| crystal | symmetry | functional | remark | result |
|---|---|---|---|---|
| BiIn₂O₃F₃ (011) surface | P2₁/c, no. 14 | r2SCAN | - | surface energy 0.61 J/m2 |
| Ba₄Bi₅As₂ (210) surface | P2/m, no. 10 | r²SCAN+rVV10 | perhaps lowered by a distortion | surface energy 0.52 J/m2 |
| BiAsSe₃ | C2/m, no. 12 | r²SCAN+D4 | - | formation energy -0.25 eV/atom |
| Be₂GaPN₄ | I-42m, no. 121 | r2SCAN | - | computed band gap 4.01 eV |